Computed values

According to r²SCAN+rVV10, monoclinic In3As5F12 in No. 9 has a formation energy per atom of -2.02 eV/atom.
According to DFT (r2SCAN), a (0001)-oriented rhombohedral Zn3GaN3 surface in No. 160 has a surface formation energy of 1.10 J/m^2.
At the DFT (r2SCAN) level, monoclinic Ag2Hg2GeO5 in No. 5 shows a formation energy per atom of -0.75 eV/atom.
At the DFT (r2SCAN) level, tetragonal Hf9Zr5Ge2O32 in No. 111 shows a bulk elastic modulus of 214 GPa.